Calculated properties

Sb2Se2S (R-3m) / r²SCAN+rVV10 / step in the vacuum level across a free layer 0.00 eV
2H-tungsten disulphide / r²SCAN+D4 / step in the vacuum level across a free layer 0.00 eV
2H-SnS2 (P-3m1) / r²SCAN+rVV10 / step in the vacuum level across a free layer 0.00 eV